{"formula": "hydrogen interstitial in a-InGaZnO4", "case": "mean over sites", "xc": "HSE06 (relaxed in HSE06)", "remark": "a learned potential made the glass; probably too shallow; leaves out levels buried in the valence band, so may be too shallow", "position of the filled H Kohn–Sham state relative to the CBM at charge -1 [eV]": -2.08}